First-principles data

Crystal; Symmetry; Functional; Result
orthorhombic Ir2Nb3Zr3; No. 25; r2SCAN+SOC; computed band gap 0.00 eV
tetragonal TaS2; No. 136; rVV10; computed band gap 0.00 eV
tetragonal SnGeTe2; No. 123; SevenNet-l3i5 (machine-learned potential); bulk modulus 46 GPa
orthorhombic Ag4Au2Pt; No. 65; r2SCAN; formation energy -0.02 eV per atom